Simulation summary

Crystal & Space group & System & measured & Functional & Remark & Result \\
\hline
MoNb3 & Fm-3m & neutral missing niobium atom (next to 8 Nb), Mo-rich limit, 32-atom supercell & - & optB86b-vdW & doubtful: it includes the strain energy of another functional's geometry & formation energy 2.53 eV \\
SnCuAg & F-43m & (110) facet, 10.7 Å thick & - & HSE12s & doubtful & density of states within about 0.2 eV of the Fermi level 0.387 states/eV per atom \\
Ga9Ag2Mg3 & C2/m & (010) facet, 9.6 Å thick & - & WC & doubtful: it includes the strain energy of another functional's geometry & surface energy 0.99 J/m2 \\
ordered Sc0.625In0.375N & Cmmm & - & - & r²SCAN & - & lattice constant a 6.437 Å; lattice constant b 9.164 Å; lattice constant c 6.442 Å \\
AlSr2GeP & P2_1/m & - & - & HISS & - & mean electron effective mass 0.47 m_e \\
Zr6C3N2 & C2/m & - & - & SevenNet-l3i5 (machine-learned potential) & without LO-TO splitting & highest zone-center phonon frequency 543 cm-1 \\
Pd5Pt3 & R-3m & neutral platinum on the palladium site (site 1 of 3), supercell of 32 atoms & - & HLE17 & - & density of states within about 0.4 eV of the Fermi level 1.607 states/eV per atom \\
2H-CuYO2 & - & barium at the yttrium position, 1 out of 8 & undoped CuYO2 (phase not stated): optical gap 3.5 eV & vdW-DF3-opt1 & - & computed widest gap near the Fermi level 2.622 eV; computed gap between filled and empty levels 0.000 eV \\
LiGeBiTe3 & P3m1 & (11-20) facet, 4.3 Å thick & - & vdW-DF3-opt2 & doubtful: it includes the strain energy of another functional's geometry & surface energy 0.33 J/m2 \\
Ni3Pd & R-3m & (10-10) facet, 5.9 Å thick & - & r²SCAN & - & net magnetic moment 0.74 μB/atom \\
Cs2PaF7 & C2/c & (001) surface, 10.4 Å film & - & HISS & - & computed band gap 7.39 eV \\
SnInZr & Cmcm & neutral missing indium atom, supercell of 36 atoms & - & r²SCAN & - & mean outward shift of the defect site's first shell of neighbours -0.091 Å; largest shift of a host atom 0.430 Å \\
Ti2HfGeO8 & Pmm2 & silicon at the germanium position, 1 out of 4 & - & GGA-PBEsol & - & substitution energy -2.66 eV \\
calcium metagermanate wollastonite & P-1 & - & - & r²SCAN0 & - & computed widest gap near the Fermi level 6.658 eV; computed gap between filled and empty levels 6.658 eV \\
CdPb2SSe2 & Imm2 & - & - & GGA-PBEsol & doubtful: the gap is so narrow that the bands may be inverted & hole mass (harmonic mean over directions) 0.239 m_e \\
BiAuTe3 & Cmc2_1 & - & - & r²SCAN & - & volume 34.7 Å³/atom \\
Pd4Sn & Fdd2 & neutral Pd vacancy (13-fold site), 30-atom cell & - & GGA-PBEsol & - & density of states within about 0.4 eV of the Fermi level 0.649 states/eV per atom \\
RhPd & P-3m1 & (10-11) surface, 9.1 Å film & - & TM & doubtful: it includes the strain energy of another functional's geometry & surface energy 2.53 J/m2 \\
Ta2Se3 & P21/m & (110) surface, 8.9 Å film & - & LDA & - & ionization energy 3.91 eV \\
Al3Pt2Rh & P4/mmm & (110) facet, 4.1 Å thick & - & HSE & doubtful: it includes the strain energy of another functional's geometry & surface energy 1.73 J/m2 \\
TiBr2 (titanium(II) bromide) & C2/m & - & - & PBEsol+DMFT & - & largest lasting moment of a d shell in the paramagnet 0.271 μB; largest instantaneous moment of a d shell 1.614 μB \\
Al3AuRh2Zr3 & P-62m & - & - & MS-B86bl & - & computed band gap 0.00 eV \\
CuSiO3 (copper(II) metasilicate) & Pmma & carbon at the oxygen position (2-fold site), 1 out of 24 & - & MACE-MPA-0+D3(BJ) (machine-learned potential) & not the ground state & substitution energy 6.11 eV \\
Al11FeLa & P-1 & neutral native aluminum interstitial, supercell of 26 atoms & - & WC & - & density of states within about 0.4 eV of the Fermi level 0.456 states/eV per atom \\